polar Pca2₁ phase of HfO2 with 6.25 cat.% Gd and compensating vacancies on 1.56% of O sites, (001) film, biaxial strain ε = -2%, one Hf30Gd2O63 quasirandom cell, lowest-lying unconstrained +P to −P path found, 32 f.u. by r²SCAN+rVV10 (remark: 4f levels left out) -> volume per cation site (at the transition state) 32.80 Å³, calculated band gap (at the transition state) 4.00 eV